* palladium adatom on tantalum (100): r2SCAN+rVV10 shortest adatom–Ta bond length at the global-minimum site 2.72 Å, height above the topmost atom of the clean surface at the most stable adsorption site 1.57 Å, Bader partial charge at the energetically preferred site -0.98 e, magnitude of the Hirshfeld atomic spin population N↑ − N↓ of the adatom at the minimum-energy site 0.00 μB